Computed values

crystal & system & functional & remark & base-10 logarithm of the per-site reverse rate constant in s⁻¹ at 300 °C and unit coverages \\
\hline
reaction Ru(dmpd)2* + O* → Ru(CH3C(CH2)CC(CH2)CH3)(dmpd)* + OH* on Ru(10-11) & dmpd: 2,4-dimethylpentadienyl & harmonic transition-state theory on optB88-vdW//rev-vdW-DF2 & the same calculation in rev-vdW-DF2 missed its lab check on barriers; close to its periodic image, so may depend on the cell's size & -18.5 \\